r2SCAN run on PaAu3 (space group Fm-3m) finished: largest atomic moment = 0.53 μB, magnetisation = 0.109 T, size of the spin polarisation at Fermi level = 29 %, lead of parallel spins over the best other order = 7 meV per magnetic atom